Simulation summary

non-crystalline HfO$_2$ carrying 6.7 OH per nm² of surface, surface O atom (bonded to 2 Hf, and to Zn of the adsorbate; 1.0 Å below the adsorbate-free surface's top heavy atom) beside the adsorbed product of the step O-H* + ZnEt2 → O-ZnEt* + C2H6, coverage 0.84 per nm²; r²SCAN+rVV10 (remark: one small patch, and a learned potential made the glass; the product may have lower forms); shortest O–Hf bond length 2.02 Å; O-Hf bond length (max) 2.10 Å; oxygen–zinc bond distance to the adsorbate 1.95 Å